Computed values

- BaCo2(AsO4)2 (R-3), neutral O monovacancy (V_O): r2SCAN meta-GGA total magnetic moment difference (cell with one vacancy minus perfect cell) 0.00 μ_B
- CdZn2Se3 (Cc), substitutional Li impurity at the Zn site (Li_Zn): the study of a defect (r2SCAN+rVV10, against HSE06's band edges) dopant formation energy ΔE_f at E_F = E_VBM + E_g/2 0.11 eV